crystal  space group  case  theory  quadrupole coupling eQVzz/h of ²⁷Al [MHz]  net spin on the atom (in its Voronoi cell) [electrons]
wurtzite AlN  P63mc  Sc on Al's site next to Si on Al's site, charge 0, spin 1/2, about C1 symmetry, nucleus: Al with 4 N at 1.90 to 1.94 Å, 2.94 Å from the atom with the most spin  DD-PBE0 on HSE06 geometries  -2.75  0.157